amorphous SiO2 with 1.4 free OH per nm², top Si atom (originally bonded to 4 O) carrying 4 hfac (the surface has 4 H on its O atoms), 1.45 nm² cell by r²SCAN+rVV10 (remark: a state may be metastable; another bridge of the slab opens too; crowded by its periodic images; one patch of a glass that a learned potential made; the site is in a strained three-membered ring; the surface is metastable, as it has a lower form) -> Bader charge on Si 3.37 e, net Bader charge of all ligands -3.38 e, outward displacement Δz of the silicon atom 4.13 Å, remaining back-bond count of the Si atom to the surface 0.0